{"compound": "LuWN2", "space_group": "Pnma", "method": "r2SCAN", "enthalpy of formation [eV/atom]": -1.3}
{"compound": "orthorhombic perovskite BaTiO₃", "method": "r²SCAN+rVV10", "enthalpy of formation [eV/atom]": -3.5, "measured": "BaTiO3 (P4mm): formation enthalpy -1659.8 kJ/mol (298 K)"}
{"compound": "β-Rb₂C₂O₄", "method": "r2SCAN", "enthalpy of formation [eV/atom]": -1.7}
{"compound": "BaMg2Si2O7", "space_group": "Cmcm", "method": "r²SCAN+rVV10", "enthalpy of formation [eV/atom]": -3.2}
{"compound": "Ce5Si3", "space_group": "P63/mcm", "method": "r²SCAN+rVV10", "enthalpy of formation [eV/atom]": -0.6}
{"compound": "tetragonal intermetallic TiFe₂Al₅", "space_group": "I4/mmm", "method": "r2SCAN", "enthalpy of formation [eV/atom]": -0.3}
{"compound": "rhombohedral ZnGaPS", "space_group": "R3m", "method": "r2SCAN", "enthalpy of formation [eV/atom]": -0.7}
{"compound": "tetragonal calcium nickel germanide (CaNi₂Ge₃)", "space_group": "I4/mmm", "method": "r2SCAN", "enthalpy of formation [eV/atom]": -0.4}
{"compound": "hexagonal GaSbO₂", "space_group": "P6₃/mmc", "system": "non-spin-polarized", "method": "r2SCAN", "enthalpy of formation [eV/atom]": -1.4}
{"compound": "orthorhombic rhodium tin arsenide (Rh₂SnAs)", "space_group": "Pmn2₁", "method": "r2SCAN", "enthalpy of formation [eV/atom]": -0.5}
{"compound": "rhombohedral intermetallic YRh₃₆Sn₂₃", "space_group": "R3", "method": "r2SCAN", "enthalpy of formation [eV/atom]": -0.4}
{"compound": "orthorhombic strontium iron oxide (Sr₂Fe₂O₅)", "space_group": "Pbam", "method": "r²SCAN+rVV10", "enthalpy of formation [eV/atom]": -2.4, "measured": "Sr2Fe2O5 (Ima2): formation enthalpy -509.6 kcal/mol (298 K)"}